DFT results

- Nb3 Pb1 Sn2 Zr3 [P-62m]: DFT-LDA density of states within about 0.4 eV of the Fermi energy 1.018 states/eV per atom
- Eu1 Hg1 S4 Sn1 [Ama2], Al replacing Hg, 1 of 4 replaced: DFT (PBEsol) cell length a 10.12 angstrom, b 10.08 angstrom, unit-cell parameter c 6.586 angstrom, average nearest-neighbor distance at the 4-coordinate dopant site 2.299 angstrom, change in cell volume per atom -0.745 %
- Ga2 S1 Te1, 2D sheet: WC (remark: doubtful) electron affinity 3.76 eV
- Cu1 Mo1 Ni2 [P4/mmm], Al replacing Ni, 1 of 16 replaced: r2SCAN meta-GGA density of states within about 0.4 eV of the Fermi energy 0.698 states/eV per atom
- CoPt4Pd [P4/mmm], (110) surface, 5.8 Å film: DFT (PBEsol) magnetic moment 0.52 μB/atom
- Br5 In1 K4 (001) surface [I4/m], film thickness 6.5 Å: DFT (PBEsol) ionization potential 5.02 eV
- Ag1 K1 Mg1 S2 [P2/c]: r2SCAN meta-GGA computed largest energy gap near the Fermi level 2.707 eV, computed occupied-unoccupied gap 2.707 eV
- Al3 As4 In1 [Pmm2]: rMS-RPBEl computed largest energy gap near the Fermi level 1.528 eV, computed occupied-unoccupied gap 1.528 eV
- Zr2Mo2C3 [R3m], (11-20) surface, 7.9 Å film: vdW-DF3-opt1 WF 3.67 eV
- Ag2 Ti3 [I4/mmm], Pb replacing Ag, 1 of 18 replaced: r2SCAN meta-GGA (remark: doubtful: the cells may differ in a second way, such as a distortion that only some of them made, so their differences needn't come from the stated change) energy of substitution -0.05 eV
- cubic FeZrF6, neutral Zr vacancy, 32-atom host supercell: DFT (PBEsol) density of states within about 0.4 eV of the Fermi energy 0.373 states/eV per atom, spin polarisation near the Fermi level -31.67 %, total spin moment per cell 18.34 Bohr magnetons, largest local magnetic moment (spin contribution) 3.823 Bohr magnetons
- Au3 In2 Pd2 (001) surface [C2/m], film thickness 13.2 Å: MACE-MPA-0 (machine-learned potential) surface energy per unit area 0.81 J/m^2
- Ba1 Sc1 Te3 (110) surface [C2/m], film thickness 11.0 Å: PET-OMAD-S+D3(BJ) (machine-learned potential) surface energy per unit area 0.47 J/m^2
- Ni5 Pd2 [R-3m]: MACE-MPA-0 (machine-learned potential) isotropic shear modulus μ (Hill approximation) 82.80 GPa, Hill Young's modulus E_H 217.7 GPa, C11 324.7 GPa, C12 144.0 GPa, C13 119.6 GPa, C33 341.9 GPa
- Ge8 Si1 Sn1 [Cm]: PET-MAD-S 1.6 (machine-learned potential) longitudinal wave velocity of the polycrystalline aggregate 4.630 km s⁻¹, isotropic aggregate V_S 2.671 km s⁻¹, Debye temperature from elastic constants 307.1 K
- Ag1 Co2 (10-11) surface [P-3m1], film thickness 6.7 Å: r2SCAN meta-GGA WF 4.59 eV